First-principles data

Compound, Space group, System, Functional, Remark, Hole conductivity effective mass (directional harmonic mean) [m_0]
Gd2VAsO8, Pmma, 2 + 2 superlattice, r²SCAN, doubtful, 2.054
Cs2HfF4Br2, C2/m, -, WC, doubtful, 4.037
VNbIn2O8, "C2/m, monoclinic", superlattice with 2/2 periodicity, PBEsol+U, -, 1.828
chalcopyrite magnesium germanium arsenide, -, -, SG4, -, 0.135
alpha-AgGaO2, R-3m, -, r²SCAN, doubtful, 0.710
AlLaTe2, "Pm, monoclinic", -, M11-L, -, 0.359
Rb2SrCaAs2, P-4m2, -, HSE06, -, 1.069
Ru3Ti2Sb2, "R3m, rhombohedral", -, GLLB-SC, -, 0.624
BeMg2SSe2, Imm2, -, optPBE-vdW, doubtful, 0.559
post-perovskite MgGeO3, Cmcm, -, PBEsol, -, 1.727
zircon (ZrSiO4), -, -, PBEsol, -, 2.369
SnPb3Se2Te2, "Cm, monoclinic", -, r²SCAN, doubtful, 0.158